{"formula": "hexagonal ZrO", "sg": "P-62m", "case": "(10-10) surface, 16.7 Å film", "xc": "DFT (r2SCAN)", "mean distance to the closest neighbouring atom [angstrom]": 2.183, "film thickness (nucleus to nucleus) [angstrom]": 14.96, "smallest interatomic separation [angstrom]": 2.143}
{"formula": "(11-20)-oriented InGa2N2As surface", "sg": "P3m1", "case": "slab thickness = 5.3 Å", "xc": "DFT (r2SCAN)", "mean distance to the closest neighbouring atom [angstrom]": 2.007, "film thickness (nucleus to nucleus) [angstrom]": 4.656, "smallest interatomic separation [angstrom]": 1.844}